Computed values

β-Zn3(BO3)(PO4) by r2SCAN -> electron density-of-states effective mass 0.45 m_0, Nc at 300 K 7.6e+18 per cm³, E_CB2 − E_CB1 0.85 eV, hole effective mass 11 m_0, density of states effective mass of holes 9.4 m_0, effective density of states for holes at T = 300 K 7.2e+20 per cm³
Ca2IrZn7 (P-4m2) by r2SCAN -> imaginary part of the interband dielectric function at 3 eV 7.0, imaginary part of the interband dielectric function at 5 eV 5.3
tetragonal Ba2Pd3CuSn4 (P-4m2) by r2SCAN -> unscreened Drude plasma energy 4.30 eV, minimum unscreened plasma energy over polarizations 3.01 eV, lowest bulk plasmon energy 11.37 eV, negative of the ratio of the real to the imaginary part of the permittivity at 633 nm 0.76, opaque-surface solar absorptance α_sol 38 %, luminous transmittance of a 10 nm thick film 43 %
monoclinic K4CrBr6 (C2/c) by r2SCAN+U+rVV10 -> energy above the ground-state hull 3 meV atom⁻¹, theoretical density 3.29 g/cc
tetragonal ZrIr3Al2 (P4/mmm) by r2SCAN -> nearest-neighbour Ir–Al distance 2.58 Å, nearest-neighbour Zr–Ir distance 2.88 Å
monoclinic Y8RuZn2 (C2/m) by r2SCAN -> occupation n_4d per Y atom 2.2, Y 4d-band center vs. EF (occupied states) -1.40 eV, occupation n_4d per Ru atom 7.5, Ru 4d-band center vs. EF (occupied states) -2.02 eV, occupation n_3d per Zn atom 9.9, Zn 3d-band center vs. EF (occupied states) -7.25 eV
tetragonal La5Ni2Si (I4/mcm) by r2SCAN -> imaginary part of the interband dielectric function at 0.5 eV 98, imaginary part of the interband dielectric function at 0.75 eV 69, imaginary part of the interband dielectric function at 1 eV 47, imaginary part of the interband dielectric function at 1.25 eV 30, imaginary part of the interband dielectric function at 1.5 eV 22, imaginary part of the interband dielectric function at 2 eV 22
MgSc2NbN4 (P2/m) by r2SCAN -> Nb NQCC (absolute value) 41.3 MHz, highest nuclear quadrupole resonance frequency of niobium 6.79 MHz
Sr2Rh4InSn3 (P-4m2) by r2SCAN -> σ_abs/V for a small spherical nanoparticle in water at λ = 400–700 nm 27 μm²/μm³, σ_abs/V for a small spherical nanoparticle in water at λ = 700–1350 nm 5.6 μm²/μm³
monoclinic C13H11CdCl2NO5 (P2_1) by r2SCAN+rVV10 -> Vzz(N) 1.82 ×10²¹ V/m², (Vxx − Vyy)/Vzz at the N site 0.64, N NQCC (absolute value) 0.900 MHz, highest nuclear quadrupole resonance frequency of nitrogen 0.819 MHz, Vzz(Cd) -2.68 ×10²¹ V/m², (Vxx − Vyy)/Vzz at the Cd site 0.44
orthorhombic SrGdCuTeS2 (Cmcm) by r2SCAN+rVV10 -> me* along a 0.43 m_0, electron effective mass along c 1.1 m_0, electron mass parallel to the b-axis 2.2 m_0
tetragonal CsRbSnF4 (I4mm) by r2SCAN + SOC -> spin splitting of the valence band 5 meV, spin-splitting parameter α of the valence band 0.12 eV Å, magnitude of the conduction-band spin splitting 0.00 meV, conduction-band spin-splitting coefficient α 0.07 eV Å